Simulation summary

We ran DFT (r2SCAN) on an O atom (of a hydroxyl; neighbours Ga at 2.02 Å (which has 5 O), In at 2.28 Å (6 O), In at 2.33 Å (5 O); H at 0.983 Å; 0.98 Å from the defect) at interstitial H (charge +1; as a hydroxyl; nearest metals In at 2.5 Å, In at 2.7 Å, In at 2.7 Å, Ga at 2.7 Å and Ga at 2.8 Å) in amorphous InGaZnO<sub>4</sub> (remark: not checked against measurements; a learned potential made the glass; without the cell's charged background, about 0.2 eV higher per unit of positive charge; with the core hole its sign may differ) and found that its initial-state O 1s core-level binding energy shift relative to the O average in the defect-free film is 1.07 eV and its initial-state O 1s core-level shift (CLS) from the same atom's binding energy in the pristine structure is 1.28 eV.